DFT results

one-shot HSE06 on r²SCAN+rVV10 orbitals and geometries gives a free-standing (101) film of 5 cation layers cut from tetragonal (P42/nmc) HfO2 (indexed on a 3.6 × 3.6 × 5.2 Å cell, with 5 H2O taken up on each face per 45 Å² cell) (remark: not checked against measurements; it may have no barrier to the lower form; some molecules are loosely bound and turn easily; sensitive to the arrangement of H; only metastable; the k-mesh can miss a band edge) an IP (average of both sides) of 6.38 eV and an EA (average of both surfaces) of 0.75 eV.
DD-PBE0 on HSE06 geometries predicts that the (N$_{\mathrm{O}}$–B$_{\mathrm{Si}}$) defect complex in Si$_2$N$_2$O (disilicon dinitride oxide) (Cmc2$_1$, no. 36) (q = +1, S = 1/2, approximately C1 symmetry) has a summed spin population Σρ(B) of 0.00 electrons, a summed spin population Σρ(N) of 0.95 electrons, a summed spin population Σρ(O) of 0.01 electrons and a summed spin population Σρ(Si) of 0.04 electrons.